Simulation summary

- monolayer of NbOI₂-type TaOBrI (Br and I on alternate bridges, with the metals paired across Br), in a form with the metals paired across the other halogen, from a polar start, on its own relaxed lattice: r2SCAN+rVV10 (remark: not checked against measurements; it has no polar well) ΔE relative to the polar phase 16.02 meV per 8-atom cell
- an NbOI2-type monolayer of NbOCl2, at -1% biaxial strain, in a form with no polar shift, on the polar form's lattice: DFT (PBEsol) (remark: not checked against measurements) ΔE relative to the polar phase 7.54 meV per 8-atom cell
- NbOI₂-type monolayer of TaOClI (Cl above, I below), paraelectric phase, fully relaxed: r2SCAN+rVV10 (remark: not checked against measurements; it has no polar well) ΔE relative to the polar phase 0.0 meV per 8-atom cell
- NbOI₂-type monolayer of NbOClI (Cl above, I below), antipolar, alternating rows of cells oppositely polarized, at the polar structure's cell: r2SCAN meta-GGA (remark: not checked against measurements) ΔE relative to the polar phase 0.1 meV per 8-atom cell
- two-dimensional TaOCl₂ monolayer with the NbOI₂-type lattice, with the ferroelectric distortion removed, ferroelectric-phase lattice kept: DFT (PBEsol) (remark: not checked against measurements; it has no polar well) ΔE relative to the polar phase 0.0 meV per 8-atom cell
- two-dimensional TiOI₂ monolayer with the NbOI₂-type lattice, antipolar, alternating rows of cells oppositely polarized, at the polar structure's cell: DFT (PBEsol) (remark: not checked against measurements; rough, as the gap is nearly or fully closed; the gap closes away from the polar form, so it's sensitive to the k-mesh) ΔE relative to the polar phase 2.4 meV per 8-atom cell